First-principles data

At the r2SCAN (on a learned potential's structures, which DFT didn't relax again where its forces were small, with any size correction from that potential's own relaxations) level, NdScO3 (space group Pnma) shows a diffusion barrier of interstitial copper along the most favourable path of 0.425 eV.
According to DFT (r2SCAN), the NiBe<sub>3</sub> (112) surface (space group I4/mmm, #139) (remark: on (112), O next to Be, H to Ni) has an E<sub>a</sub>(H<sub>2</sub>O* dissociation, r2SCAN) of 0.60 eV, a ΔE‡_diss from H<sub>2</sub>O(g) (r²SCAN) of 0.05 eV and a r²SCAN transition state energy for dissociative chemisorption of H<sub>2</sub>O of 0.048 eV.
According to DFT (PBEsol), rock salt BaO has a bulk modulus of 78 GPa. Experiment gives BaO (Fm-3m) a bulk modulus of 75.4 GPa (rock salt, 298 K, adiabatic, Hill average of single-crystal constants, ultrasonic pulse).
At the DFT (r2SCAN) level, La<sub>2</sub>Ir<sub>2</sub>Ga (space group Cmce, #64) shows an average volume per atom of 22.2 Å³/atom.